Calculated properties

1. Ag2CuSnTe4 in I-42m: DFT-HSE06 (remark: doubtful: it includes the strain energy of another functional's geometry) enthalpy of formation -0.17 eV atom⁻¹